rev-vdW-DF2 predicts that CS2 [Pbcn] (remark: doubtful) has an average electron effective mass of 1.34 m_0.
MACE-MPA-0 (machine-learned potential) predicts that Sr2BiSbO2S3 [P-1] (60% unlike-species pairs, P-1 ordering) has a mean atomic volume of 23.1 Å³/atom.
r2SCAN gives La2Au3Al4Ge [P-4m2] (-2% [100] uniaxial strain) a calculated band gap Eg of 0.00 eV.
r2SCAN+D3(BJ) gives WCl6 [R-3] (1.5 GPa) (remark: doubtful) an average electron effective mass of 0.96 m_0.
PET-OMat-S (machine-learned potential) gives Y2Cr2B3 [C2/m] a modulus of rigidity (Hill average) of 34.16 GPa, a Young's modulus (Voigt–Reuss–Hill average) of 92.55 GPa, a Voigt-Reuss-Hill Poisson ratio ν_VRH of 0.355, a polycrystalline longitudinal sound velocity of 5.590 km s⁻¹, a transverse acoustic velocity vT in polycrystalline form of 2.651 km s⁻¹ and a θD^el of 357.4 K.
MACE-MPA-0 (machine-learned potential) predicts that Ta5Ru [C2/m] (remark: without LO-TO splitting) has a maximum zone-center phonon frequency (no LO-TO splitting) of 184 1/cm.
PBEsol+D3(BJ) predicts that AgHg2GaTe4 [I-42m] ((001) plane strained biaxially by -0.75%) has a mean atomic volume of 31.4 Å³/atom.
N12 predicts that K2SrMnV2O8 [P-3m1] has a net magnetization of 0.36 Bohr magnetons per atom.